MACE-MPA-0 (machine-learned potential) run on LuAg2GaS4 (I-4) finished: bulk modulus = 49 GPa
PET-OMAD-S (machine-learned potential) run on GeO2 (Fddd) finished: bulk modulus = 176 GPa; vs experimental value: GeO2 (rutile structure, P42/mnm): bulk modulus = 257.6 GPa (298 K, adiabatic)
PET-OMAD-S (machine-learned potential) run on wurtzite ZnSe (P63mc), at 2 GPa finished: bulk modulus = 71 GPa; vs experimental value: ZnSe (zincblende, F-43m) at ambient pressure: bulk modulus = 62.4 GPa
HSE06 hybrid DFT run on La3GaC (Pm-3m) finished: bulk modulus = 59 GPa